Computed values

At the PBEsol on HSE06 geometries level, substitutional zirconium (ZrC) in carbon (space group Fd3̄m, No. 227) (charge +1, spin 1/2, about Cs symmetry, nucleus: C with 4 C at 1.48 to 1.57 Å, 3.28 Å from the atom with the most spin, mean of 2 alike) shows an isotropic ¹³C hyperfine coupling constant of 11.8 MHz, a b(¹³C) (where A∥ = a + 2b) of 0.70 MHz and a N↑ − N↓ in the atom's Voronoi cell of 0.006 electrons.

According to r2SCAN on HSE06 geometries, the carbon-carbon pair (Cᵢ–C_Si) in 4H-silicon carbide (4H polytype, charge +1, spin 1/2, on the quasi-cubic site of Si, about Cs symmetry, nucleus: C with 3 C at 1.40 to 1.47 Å, part of the defect, 1.4 Å from the atom with the most spin) (remark: in a test radical the isotropic part was over 25% off the all-electron value) has an isotropic ¹³C hyperfine coupling constant of -20.6 MHz and a b(¹³C) (where A∥ = a + 2b) of -1.55 MHz.